[EAM (force field)] MgZr3 (I4/mmm), +0.75% biaxial strain in the (001) plane: cell volume per atom = 22.6 Å^3/atom
[HSE12s] ordered CuIn0.5Ga0.5 (#123) (remark: doubtful): average Fermi velocity = 10.54 10⁵ m/s
[DFT-HSE06] NaAgAl2S4 (#82) (remark: without LO-TO splitting): maximum zone-center phonon frequency (no LO-TO splitting) = 445 cm⁻¹
[DFT-HSE06] Al4NP2Sb (#115), under biaxial strain of -0.8% in the (110) plane: calculated lowest direct bandgap = 0.830 eV, elastic strain energy = 1.221 meV/atom, mean in-plane stress (negative in compression) = -1.298 GPa
[PET-MAD-S 1.6 (machine-learned potential)] MgWS4 (#13), under biaxial strain of -3% in the (100) plane: frequency of the lowest Γ-point optical mode (negative values denote imaginary frequencies) = 52.50 cm⁻¹
[DFT-r2SCAN] FeB-type TiSi (Pnma), +1% biaxial strain in the (001) plane: room-temperature resistivity = 22.1 μΩ-cm; vs measured: unstrained TiSi (Pnma): resistivity = 63 μΩ cm (298 K)
[DFT-r2SCAN] AgLi2PS4 (#121), +4.5% [100]/[001] shear strain: elastic strain energy = 2.425 meV/atom, shearing stress (τ) = 0.865 GPa
[DFT-PBEsol] ordered Ga0.875Al0.125P (#160): frequency of the lowest Γ-point optical mode (negative values denote imaginary frequencies) = 39.81 cm⁻¹, orientation-averaged phonon thermal conductivity at 300 K = 56.47 W/m·K, lattice thermal conductivity κ⊥ (normal to c) at 300 K = 63.42 W/m·K, lattice thermal conductivity in the c direction at 300 K = 42.59 W/m·K, directionally averaged lattice thermal conductivity at 300 K without isotope scattering = 59.82 W/m·K